DFT results

formula, space group, method, mean distance from the Co site to its 6 nearest neighbours [Å]
CoPb2I6, C2/m, r2SCAN+rVV10, 2.861
MnCoP4, P2/m, r2SCAN, 2.265